With transition-state theory on optB88-vdW//r²SCAN+rVV10, we obtain for the reaction [C5H7O2]* + Mo(C6H6)2 → [C5H7O2]Mo(C6H6)* + C6H6 at a full inhibitor layer of acetylacetone (enol) (bound by Hacac + NH2* → C5H7O2* + NH3; 3.4 per nm²), less one molecule per cell, on amorphous Si₃N₄ with surface densities of 4.3 NH₂ and 4.3 NH per nm² (1.16 nm² supercell, gas pressure 10 Pa) (remark: not checked against measurements; a structure isn't fully relaxed; from a constrained structure, not a true saddle; its edge-sharing tetrahedra may be unusually reactive; one patch of a glass that a learned potential made; the slab has a lower form; with estimated vibrations) a log10 of the reactive sticking probability at 250 °C of -8.0.
Calculations on copper on Co sites in the B20 CoSi(001) / Ti-terminated TiN(111) coincidence interface (solute occupying the most compressed Co site, one per 1.15 nm², surface cells matched 6:15, rotated by 0°, TiN strained 1.5% and -2.4%) with DFT (r2SCAN) (remark: not checked against measurements; an idealized interface, with no sites tried inside the TiN; the host has moments that may be an artifact; the interface was relaxed in a higher electronic state) yield an E_seg vs. substitutional solute in bulk CoSi (E_seg < 0: segregation favored) of 0.11 eV.
With r²SCAN on r²SCAN+rVV10 geometries, we obtain for a C atom (bonded to 3 H and C; one of 2 alike) of intact adsorbed tricarbonyl(2,3-dimethylbutadiene)ruthenium on Ru(0001)-p(2×2)-O (θ = 1/4, hcp sites) (0.99 nm⁻² coverage) (remark: at best metastable, as a reacted form is lower; the hole is probably overscreened in this small cell) a C Bader charge (core-hole state, incl. hole charge) of -1.12 e and an adsorbate Bader electron gain in the core-hole state (overstates charge transfer) of 0.72.
Calculations on atomic C adsorbed on Mo(110) with RPBE//rev-vdW-DF2 (remark: the same calculation in rev-vdW-DF2 missed its lab check) yield a formation energy ΔEf with respect to gaseous CH₄ and H₂ of 1.28 eV.
Calculations on tetragonal (P42/nmc) Hf0.5Zr0.5O2 with Si on 6.25% of the cation sites and uncompensated vacancies on 1.56% of the O sites (stress-free, one quasi-random Hf15Zr15Si2O63 cell) with r²SCAN+rVV10 (remark: the tetragonal cell is distorted, and is tetragonal only on average) yield a volume per cation site of 33.03 Å3.
With HSE06-D3//r²SCAN+rVV10, we obtain for AlMe2Cl adsorbed on bare NiO(100) (coverage 0.73 per nm², intact) (remark: not checked against measurements; no Hubbard U) an adsorption energy referenced to ½ [Me2AlCl]2 of -1.88 eV.
With r²SCAN+rVV10, we obtain for the band of the skeletal bend at Mo bonded to Cl, two O and Si (mixed with the Mo-Cl stretch of Cl bonded to Mo; one mode per cell) at the reacting site after the step Si-H* + MoO2Cl2 → Si-MoO2Cl* + HCl on 4H-SiC(0001), with one H on each top Si atom (1.0 nm² cell) (remark: the product may have lower forms) a harm. freq. of 345 cm^-1 and a harmonic freq. (deuterated, H → D) of 344 cm^-1.
With r²SCAN+rVV10, we obtain for the reaction SiCl2* → SiCl* + Cl* (decomposition of an adsorbed fragment; the group's Cl moves to a surface Si atom that is two bonds from its site) bridging the two atoms of one dimer (Si and Si) on otherwise clean Si₀.₅Ge₀.₅(001)-(2×1) coherently strained to Si (−2.0% strain) (periodic surface cell, 2.36 nm²) (remark: not checked against measurements; one random arrangement of the alloy) a reaction energy (negative = exothermic) of -0.02 eV and a reaction energy for forming the product at the most favourable site found of -0.08 eV.
With HISS, we obtain for O_i in a-In-Zn-O (In:Zn = 1:1) (site forming a peroxide in charge state 0, one O bonded to Zn (2.02 Å) and In (2.24 Å), the other to two In (2.19 and 2.32 Å), Fermi level at the CBM, relative to ½O₂) (remark: a learned potential made the glass; not checked against measurements, and a related check on crystals missed; a single hole may be bound too weakly; one site in one model; includes a lasting rearrangement of the glass) a ΔEf (charge -1) of 0.11 eV.
Calculations on wurtzite GaN with Sc on 50% of the cation sites ((0001) film at +3% biaxial strain, one quasi-random Ga24Sc24N48 cell) with r²SCAN+rVV10 yield a density (ρ) of 4.681 g/cc, an effective polar phonon frequency for E ⊥ c of 510 cm^-1 and an effective frequency of polar phonons polarised along c of 339 cm^-1.
With r²SCAN+rVV10, we obtain for Ga-doped tetragonal (P42/nmc) Hf₀.₅Zr₀.₅O₂ with Ga on 12.5% of cation sites and compensating vacancies on 3.12% of O sites (-2% biaxial strain relative to the polar phase's (111) plane, lowest-energy orientation for this phase, one Hf₁₄Zr₁₄Ga₄O₆₂ SQS cell) (remark: not checked against measurements; the tetragonal cell is distorted, and is tetragonal only on average) a shortest cell edge in the pseudocubic setting of 5.033 Å, a length of the middle pseudocubic axis of 5.063 Å and a longest pseudocubic lattice parameter of 5.137 Å.
With optB88-vdW//rev-vdW-DF2, we obtain for CO(ads) on CoSi₂(110), mixed Co–Si termination (cell cross-section 1.21 nm^2) (remark: not checked against measurements) an average chemisorption or physisorption energy per adsorbate at 0.8 per nm², negative if bound of -1.71 eV, an average chemisorption or physisorption energy per adsorbate at 3.3 per nm², negative if bound of -1.74 eV, an average chemisorption or physisorption energy per adsorbate at 4.9 per nm², negative if bound of -1.77 eV, an average chemisorption or physisorption energy per adsorbate at 5.8 per nm², negative if bound of -1.64 eV, an average chemisorption or physisorption energy per adsorbate at 6.6 per nm², negative if bound of -1.56 eV and an average chemisorption or physisorption energy per adsorbate at 8.2 per nm², negative if bound of -1.42 eV.